## Nb4N3 [I4/mmm], F migration by the interstitial mechanism, at rest F takes a site of N and pushes that atom out, at the highest saddle for diffusion in three dimensions, F next to 4 Nb and 3 N, host N displaced off the lattice sites
DFT-r2SCAN results
remark: rough, from a coarse k-mesh
relaxation volume: 16.4 Å³

## OsAl [Pm-3m, #221], one Br atom captured by the Os monovacancy, Br adjacent to 8 Al and 6 Os
DFT-r2SCAN results
remark: rough, from a coarse k-mesh
relaxation volume: 8.9 Å³

## 4H-carborundum, P-Be pair (PSi–BeSi), lowest-energy structure taken separately for each charge
DFT-HSE06 results
remark: not checked against measurements
relaxation volume (charge 0): -3.0 Å³
slope of the formation energy with tensile biaxial strain in the (001) plane (charge 0): 93 meV/%
slope of the formation energy with tensile strain under uniaxial stress along [100] (charge 0, minimum over orientations): 21 meV/%
slope of the formation energy with tensile strain under uniaxial stress along [100] (charge 0, maximum over orientations): 46 meV/%

## bixbyite scandium sesquioxide, vacancy-Ga pair (VSc–GaSc), in the most stable geometry along its diffusion pathway
DFT-r2SCAN results
remark: a rival form or path lies close; not checked against measurements
relaxation volume (charge -3, Fermi level at the valence band top): 5.3 Å³
relaxation volume (charge -3, Fermi level at the conduction band bottom): 1.4 Å³

## aluminium nitride, Li-Ge pair (LiAl–GeAl), lowest-energy structure taken separately for each charge
DFT-r2SCAN results
remark: the spin is unsure; not checked against measurements
relaxation volume (charge +1, Fermi level at the valence band top): 4.4 Å³
relaxation volume (charge +1, Fermi level at the conduction band bottom): 11.2 Å³
slope of the formation energy with tensile biaxial strain in the (001) plane (charge +1, Fermi level at the valence band top): -11 meV/%
slope of the formation energy with tensile strain under uniaxial stress along [100] (charge +1, Fermi level at the valence band top, minimum over orientations): -23 meV/%
slope of the formation energy with tensile strain under uniaxial stress along [100] (charge +1, Fermi level at the valence band top, maximum over orientations): 24 meV/%

## copper dialuminide [I4/mcm, #140], vacancy-N pair (V_Cu–N_i)
DFT-r2SCAN results
relaxation volume (192-site supercell): 0.5 Å³
distance from the defect atom to the nearest Al atom: 1.87 Å
distance from the N defect atom to the center of the vacant site: 2.81 Å

## elemental silicon, Ga-Au pair (GaSi–AuSi), lowest-energy structure taken separately for each charge
DFT-r2SCAN results
relaxation volume (charge -1, Fermi level at the valence band top): 6.0 Å³
relaxation volume (charge -1, Fermi level at the conduction band bottom): 8.8 Å³
slope of the formation energy with tensile biaxial strain in the (001) plane (charge -1, Fermi level at the valence band top, minimum over orientations): -93 meV/%
slope of the formation energy with tensile biaxial strain in the (001) plane (charge -1, Fermi level at the valence band top, maximum over orientations): -22 meV/%
slope of the formation energy with tensile strain under uniaxial stress along [110] (charge -1, Fermi level at the valence band top, minimum over orientations): -118 meV/%
slope of the formation energy with tensile strain under uniaxial stress along [110] (charge -1, Fermi level at the valence band top, maximum over orientations): 31 meV/%

## rock-salt ZrN [Fm-3m], P on Zr's site
RPBE results
remark: not checked against measurements
relaxation volume: -0.2 Å³
slope of the formation energy with tensile biaxial strain in the (001) plane: 5 meV/%
slope of the formation energy with tensile strain under uniaxial stress along [100]: 2 meV/%

## zinc monoxide, O-site Br (BrO), lowest-energy structure taken separately for each charge
DD-r2SCAN results
remark: not checked against measurements
relaxation volume (charge +1, Fermi level at the valence band top): 17.3 Å³
relaxation volume (charge +1, Fermi level at the conduction band bottom): 19.8 Å³
slope of the formation energy with tensile biaxial strain in the (001) plane (charge +1, Fermi level at the valence band top): -180 meV/%
slope of the formation energy with tensile strain under uniaxial stress along [100] (charge +1, Fermi level at the valence band top): -49 meV/%

## red copper oxide [Pn-3m, #224], vacancy-Zn pair (VO–ZnCu), lowest-energy structure taken separately for each charge
DFT-r2SCAN results
remark: not checked against measurements
relaxation volume (charge 0): -15.5 Å³

## monoclinic zirconium(IV) oxide [P21/c, #14], Ta-Ga pair (TaZr–GaZr), lowest-energy structure taken separately for each charge
DD-r2SCAN results
remark: not checked against measurements
relaxation volume (charge 0): -6.3 Å³
slope of the formation energy with tensile biaxial strain in the (001) plane (charge 0): 230 meV/%
slope of the formation energy with tensile strain under uniaxial stress along [100] (charge 0): 43 meV/%

## rhombohedral perovskite lanthanum aluminium oxide, vacancy-Hf pair (VO–HfAl), lowest-energy structure taken separately for each charge
DD-r2SCAN results
remark: rough, as the host's stress is far from linear; not checked against measurements
relaxation volume (charge +1, Fermi level at the valence band top): 12.5 Å³
relaxation volume (charge +1, Fermi level at the conduction band bottom): 11.1 Å³
slope of the formation energy with tensile biaxial strain in the (001) plane (charge +1, Fermi level at the valence band top): -263 meV/%
slope of the formation energy with tensile strain under uniaxial stress along [100] (charge +1, Fermi level at the valence band top, minimum over orientations): -89 meV/%
slope of the formation energy with tensile strain under uniaxial stress along [100] (charge +1, Fermi level at the valence band top, maximum over orientations): -46 meV/%

## monoclinic gallium sesquioxide, Si-Fe pair (SiGa–FeGa), lowest-energy structure taken separately for each charge
DD-r2SCAN results
remark: not checked against measurements
relaxation volume (charge 0): 0.4 Å³

## gallium mononitride, P-Cd pair (PN–CdGa), lowest-energy structure taken separately for each charge
DD-r2SCAN results
remark: not checked against measurements
relaxation volume (charge 0): 20.9 Å³
slope of the formation energy with tensile biaxial strain in the (001) plane (charge 0): -366 meV/%
slope of the formation energy with tensile strain under uniaxial stress along [100] (charge 0, minimum over orientations): -182 meV/%
slope of the formation energy with tensile strain under uniaxial stress along [100] (charge 0, maximum over orientations): -94 meV/%

## zinc monoselenide, Zn-site Co (CoZn), lowest-energy structure taken separately for each charge
DFT-r2SCAN results
remark: not checked against measurements
relaxation volume (charge 0): -2.2 Å³
slope of the formation energy with tensile biaxial strain in the (001) plane (charge 0): 8 meV/%
slope of the formation energy with tensile strain under uniaxial stress along [110] (charge 0): 4 meV/%

## aluminium, Au-vacancy complex (VAl–AuAl), in the most stable geometry along its diffusion pathway
DFT-PBEsol results
remark: a rival form or path lies close; this method missed its lab check
relaxation volume: -6.4 Å³

## α-Al2O3 [R-3c], Hf on Al's site next to a vacancy of O, in its lowest form at each charge
DFT-HSE06 results
remark: not checked against measurements
relaxation volume (charge +1, Fermi level at the valence band top): 6.5 Å³
relaxation volume (charge +1, Fermi level at the conduction band bottom): 14.8 Å³
slope of the formation energy with tensile biaxial strain in the (001) plane (charge +1, Fermi level at the valence band top): -127 meV/%
slope of the formation energy with tensile strain under uniaxial stress along [100] (charge +1, Fermi level at the valence band top, minimum over orientations): -48 meV/%
slope of the formation energy with tensile strain under uniaxial stress along [100] (charge +1, Fermi level at the valence band top, maximum over orientations): -41 meV/%

## monoclinic hafnium(IV) oxide [P21/c, #14], H-Y pair (H_i–Y_Hf), lowest-energy structure taken separately for each charge
DFT-HSE06 results
remark: not checked against measurements
relaxation volume (charge +1, Fermi level at the valence band top): 7.3 Å³
relaxation volume (charge +1, Fermi level at the conduction band bottom): 7.4 Å³

## gallium monoarsenide, Ga-site vanadium, lowest-energy structure taken separately for each charge
DFT-r2SCAN results
relaxation volume (charge -1, Fermi level at the valence band top): 3.9 Å³
relaxation volume (charge -1, Fermi level at the conduction band bottom): -13.9 Å³
slope of the formation energy with tensile biaxial strain in the (001) plane (charge -1, Fermi level at the valence band top): -20 meV/%
slope of the formation energy with tensile strain under uniaxial stress along [110] (charge -1, Fermi level at the valence band top, minimum over orientations): -23 meV/%
slope of the formation energy with tensile strain under uniaxial stress along [110] (charge -1, Fermi level at the valence band top, maximum over orientations): 3 meV/%

## CaSi [Cmcm], interstitial C next to a vacancy of Ca
DFT-r2SCAN results
remark: only metastable, as the same atoms are lower as a pair
relaxation volume (192-site supercell): -3.1 Å³
distance from the defect atom to the nearest Si atom: 1.84 Å
distance from the C defect atom to the center of the vacant site: 1.78 Å
Bader charge of the C defect atom: -2.41 e

## titanium(III) nitride, pair made of a vacancy on the Ti sublattice and Ti-site vanadium, in the most stable geometry along its diffusion pathway
DFT-r2SCAN results
remark: a rival form or path lies close; not checked against measurements
relaxation volume: -4.0 Å³

## hafnium zirconate [Pc, #7], H-Ta pair (H_i–Ta_Hf), ordered alloy, lowest-energy configuration for each charge state
DD-r2SCAN results
remark: not checked against measurements
relaxation volume (charge -2, Fermi level at the valence band top): 4.5 Å³
relaxation volume (charge -2, Fermi level at the conduction band bottom): 0.2 Å³
slope of the formation energy with tensile biaxial strain in the (001) plane (charge -2, Fermi level at the valence band top): -25 meV/%
slope of the formation energy with tensile strain under uniaxial stress along [100] (charge -2, Fermi level at the valence band top): 46 meV/%

## aluminium arsenide, Al-site Cr (CrAl), lowest-energy structure taken separately for each charge
DFT-r2SCAN results
remark: not checked against measurements
relaxation volume (charge -1, Fermi level at the valence band top): 3.6 Å³
relaxation volume (charge -1, Fermi level at the conduction band bottom): 6.8 Å³
slope of the formation energy with tensile biaxial strain in the (001) plane (charge -1, Fermi level at the valence band top, minimum over orientations): -76 meV/%
slope of the formation energy with tensile biaxial strain in the (001) plane (charge -1, Fermi level at the valence band top, maximum over orientations): 11 meV/%
slope of the formation energy with tensile strain under uniaxial stress along [110] (charge -1, Fermi level at the valence band top, minimum over orientations): -37 meV/%
slope of the formation energy with tensile strain under uniaxial stress along [110] (charge -1, Fermi level at the valence band top, maximum over orientations): 5 meV/%

## c-boron nitride, O-Mg pair (ON–MgB), lowest-energy structure taken separately for each charge
DD-r2SCAN results
remark: not checked against measurements
relaxation volume (charge 0): 9.3 Å³
slope of the formation energy with tensile biaxial strain in the (001) plane (charge 0): -375 meV/%
slope of the formation energy with tensile strain under uniaxial stress along [110] (charge 0, minimum over orientations): -193 meV/%
slope of the formation energy with tensile strain under uniaxial stress along [110] (charge 0, maximum over orientations): -185 meV/%

## zinc-blende SiGe [F-43m, #216], Si-site Au (AuSi), ordered alloy, lowest-energy configuration for each charge state
DFT-r2SCAN results
remark: the spin is unsure; not checked against measurements
relaxation volume (charge +1, Fermi level at the valence band top): 5.4 Å³
relaxation volume (charge +1, Fermi level at the conduction band bottom): 2.6 Å³
slope of the formation energy with tensile biaxial strain in the (001) plane (charge +1, Fermi level at the valence band top, minimum over orientations): -109 meV/%
slope of the formation energy with tensile biaxial strain in the (001) plane (charge +1, Fermi level at the valence band top, maximum over orientations): 108 meV/%
slope of the formation energy with tensile strain under uniaxial stress along [110] (charge +1, Fermi level at the valence band top, minimum over orientations): -53 meV/%
slope of the formation energy with tensile strain under uniaxial stress along [110] (charge +1, Fermi level at the valence band top, maximum over orientations): 52 meV/%

## rutile tin(IV) oxide, Sn-site Bi (BiSn), lowest-energy structure taken separately for each charge
DFT-HSE06 results
remark: not checked against measurements
relaxation volume (charge +1, Fermi level at the valence band top): 2.8 Å³
relaxation volume (charge +1, Fermi level at the conduction band bottom): 11.6 Å³
slope of the formation energy with tensile biaxial strain in the (001) plane (charge +1, Fermi level at the valence band top): -24 meV/%
slope of the formation energy with tensile strain under uniaxial stress along [100] (charge +1, Fermi level at the valence band top): -5 meV/%

## indium monophosphide, Sn-C pair (SnIn–CP), lowest-energy structure taken separately for each charge
DD-r2SCAN results
relaxation volume (charge 0): -22.9 Å³
slope of the formation energy with tensile biaxial strain in the (001) plane (charge 0): 92 meV/%
slope of the formation energy with tensile strain under uniaxial stress along [110] (charge 0, minimum over orientations): 43 meV/%
slope of the formation energy with tensile strain under uniaxial stress along [110] (charge 0, maximum over orientations): 48 meV/%

## cubic yttrium sesquioxide, Si-Hf pair (SiY–HfY), lowest-energy structure taken separately for each charge
DFT-HSE06 results
remark: the pair may not be bound; not checked against measurements
relaxation volume (charge +2, Fermi level at the valence band top): -18.9 Å³
relaxation volume (charge +2, Fermi level at the conduction band bottom): -9.7 Å³
slope of the formation energy with tensile biaxial strain in the (001) plane (charge +2, Fermi level at the valence band top, minimum over orientations): 132 meV/%
slope of the formation energy with tensile biaxial strain in the (001) plane (charge +2, Fermi level at the valence band top, maximum over orientations): 205 meV/%
slope of the formation energy with tensile strain under uniaxial stress along [110] (charge +2, Fermi level at the valence band top, minimum over orientations): 24 meV/%
slope of the formation energy with tensile strain under uniaxial stress along [110] (charge +2, Fermi level at the valence band top, maximum over orientations): 101 meV/%

## alpha-quartz silicon(IV) oxide [P3221, #154], vacancy-P pair (VSi–PSi), lowest-energy structure taken separately for each charge
DFT-r2SCAN results
remark: depends on the cell's size; not checked against measurements
relaxation volume (charge 0): -7.1 Å³

## alpha-quartz GeO2 [P3121], Ti on Ge's site, in its lowest form at each charge
DD-r2SCAN results
remark: not checked against measurements
relaxation volume (charge 0): 10.6 Å³
slope of the formation energy with tensile biaxial strain in the (001) plane (charge 0): -41 meV/%
slope of the formation energy with tensile strain under uniaxial stress along [100] (charge 0, minimum over orientations): -23 meV/%
slope of the formation energy with tensile strain under uniaxial stress along [100] (charge 0, maximum over orientations): 1 meV/%

## Ni2Al3 [P-3m1], N trapped at a vacancy of Al, the lowest of the inequivalent Al sites, N next to 4 Al, one Ni atom moved from its own site to a site of Al
DFT-r2SCAN results
remark: rough, from a coarse k-mesh
relaxation volume: -4.9 Å³

## zinc telluride, Zn-site Ge (GeZn), lowest-energy structure taken separately for each charge
DFT-HSE06 results
remark: not checked against measurements
relaxation volume (charge +1, Fermi level at the valence band top): 14.1 Å³
relaxation volume (charge +1, Fermi level at the conduction band bottom): 31.6 Å³
slope of the formation energy with tensile biaxial strain in the (001) plane (charge +1, Fermi level at the valence band top): -39 meV/%
slope of the formation energy with tensile strain under uniaxial stress along [110] (charge +1, Fermi level at the valence band top): -19 meV/%